Computed values

Task: estimate the PBEsol+SOC result for a nanosheet of TaMoTe2Se2 (remark: doubtful: it includes the strain energy of another functional's geometry).
Answer: ΔE_mix vs. isostructural 2D TaMoTe4 and 2D TaMoSe4 -0.079 meV/atom